* ordered Ga₀.₅Al₀.₅Sb (P4̄m2, no. 115), C_Al, ordered alloy: r2SCAN+rVV10 with HSE06 band edges (remark: spin-orbit coupling matters here, and is left out; a charge may not be stable; this method missed its lab check) (-/0) thermodynamic transition level above the valence band edge 1.00 eV, (-/0) thermodynamic transition level below the conduction band edge 0.10 eV
* Pt (Fm3̄m, no. 225), Co solute atom at the (111) surface, (332) vicinal, no reconstruction, step B (close-packed, triangular microfacet), 12.8 Å terraces, Co_ad on the terrace (fcc hollow), 1 Co/8.3 Å of step: DFT (PBEsol) (remark: converged only to about 0.04 eV) work-function shift Δφ with respect to the clean surface -0.59 eV
* aqueous-phase H₂O₂ oxidation of the SiH₂(SiH₃)-SiH₃ cluster model of Si at its Si-Si bond, c(etchant) = 1 mol dm⁻³, one-step oxidation, no extra explicit water molecules: DLPNO-CCSD(T)/CBS//B3LYP-D4 plus ωB97M-V/SMD solvation (remark: this method missed its lab check; another saddle is lower in this method) Gibbs energy of activation at 25 °C taken as the largest increase from the reactants or any preceding minimum 168.1 kJ mol⁻¹, log10(k_Eyring/s⁻¹) per bond at 25 °C with 1 mol/L etchant -16.7
* reaction Ti(CH3)2Cp2* → Ti(cyclo[CCHCHCHCH])(CH3)2(Cp)* + H* on Si-terminated C54-TiSi2(111) precovered with 8.8 Si per nm², surface cell area 1.82 nm²: rev-vdW-DF2 (remark: the search may have missed a lower arrangement of the layer) length of the breaking C-H bond in the transition state 1.15 Å, rigid-slab imaginary frequency at the first-order saddle point, given as a positive number 96 cm-1, transition-state net Bader charge of the adsorbate -0.09 e, ZPE difference between transition state and initial state -0.09 eV
* Si(100)-(2×1), with one Cl on each dimer atom, etch step Cl(g) → Cl (on its neighbour Si), with none of the surface's bonds parted (the first reaction of Cl• near the C-Si back bond of (*Si)2(*SiCl)CCl; C in place of the reacting Si atom), 1.18 nm² cell: r2SCAN+rVV10 (remark: a structure isn't fully relaxed; its electronic state is in doubt; without the halogen atom's spin-orbit coupling) ZPE(product) − ZPE(separated reactants) 0.01 eV
* gaseous As(iPr)3, name: triisopropylarsine: binary-encounter-Bethe (BEB) theory on Hartree-Fock orbitals with an ωB97M-V threshold (remark: not checked against measurements) total electron impact ionisation cross-section at 8 eV 0.0147 Å², total electron impact ionisation cross-section at 10 eV 0.627 Å², total electron impact ionisation cross-section at 12 eV 1.57 Å², total electron impact ionisation cross-section at 15 eV 3.87 Å², total electron impact ionisation cross-section at 20 eV 10.1 Å², total electron impact ionisation cross-section at 30 eV 19.3 Å²
* AlH3(N(CH3)3) adsorbed on Al-terminated θ-CuAl2(001) precovered with 0.5 iPr-amd per nm², 1.83 nm² cell, iPr-amd: N,N'-diisopropylacetamidinate: rev-vdW-DF2 minimum adsorbate–surface Al–Cu distance 2.57 Å, shortest Al-Al bond length at the adsorbate/surface interface 2.67 Å, minimum adsorbate–surface H–Al distance 1.74 Å, Al-N bond length of the adsorbed species 2.12 Å, C-N bond length of the adsorbed species 1.48 Å, length of the longest Al-H bond within the adsorbed species 1.82 Å
* HfSiO4 (I41/amd), P on Si's site next to interstitial H, charge -1, spin 1/2, about C1 symmetry, nucleus: O with 1 P at 1.73 Å and 2 Hf at 2.09 to 2.12 Å, 1.73 Å from the atom with the most spin: r2SCAN on HSE06 geometries (remark: this charge is never the stable one; the sign means little, as η is near 1) quadrupolar coupling constant χ of oxygen-17 -3.62 MHz
* Fe in place of Ti paired with a vacancy of O at the 180° domain wall on (100) in tetragonal BaTiO3, with a and b clamped to SrTiO3, charge +1, defect at (0.5, 0.5, 0.5) and (0.5, 0, 0.5) of the non-polar parent's cell, one defect per 65 Å² of wall, wall moving held flat: r2SCAN+rVV10 (remark: not checked against measurements; sensitive to the k-mesh; uncorrected for its images' field, which can attract the wall) Eb (wall step through the defect, easier direction) 0.176 eV, barrier to the wall stepping through the defect in the less favorable direction 0.176 eV, ΔE_barrier for the DW to pass the defect, overall, easier direction 0.304 eV, overall migration barrier of the domain wall past the defect in the harder direction 0.304 eV
* zinc-blende Ge₀.₅Si₀.₅, Au_Si, ordered host, 1×10²⁰ defects per cm³ in charge state +1, excluding free-carrier scattering: PBEsol (partly with r2SCAN force constants) + T-matrix and Boltzmann transport (remark: the same calculation in r2SCAN missed its lab check on dopants that give free carriers; rough, as its electronic state depends on the k-points; the real, disordered material conducts heat much less well; the force constants are rough) mean phonon-defect scattering rate at 0.5 THz (force-constant perturbation only) 2.1 ns⁻¹, mean phonon-defect scattering rate at 1 THz (force-constant perturbation only) 370 ns⁻¹, mean phonon-defect scattering rate at 1.5 THz (force-constant perturbation only) 120 ns⁻¹, mean phonon-defect scattering rate at 2 THz (force-constant perturbation only) 56 ns⁻¹, mean phonon-defect scattering rate at 3 THz (force-constant perturbation only) 110 ns⁻¹, mean phonon-defect scattering rate at 4 THz (force-constant perturbation only) 98 ns⁻¹
* CH₃C(O)CHC(CH₂)O loss from adsorbed Co(CH₃C(O)CHC(CH₂)O)(acac)2 to give Co(acac)2* + CH₃C(O)CHC(CH₂)O* on Co(0001), acac: acetylacetonate: RPBE//rev-vdW-DF2 (remark: this method puts whole depositions too far uphill) ΔE of reaction with adsorbates at infinite separation 0.19 eV
* antiferrodistortive SrTiO₃, Mo_Ti, total magnetization (μB): 2 for q = 0, 3 for q = -1: hybrid DFT (HSE06) (remark: depends on the cell's size; may include a distortion of the host itself) (-/0) thermodynamic transition level above the valence band edge 2.94 eV, (-/0) thermodynamic transition level below the conduction band edge 0.41 eV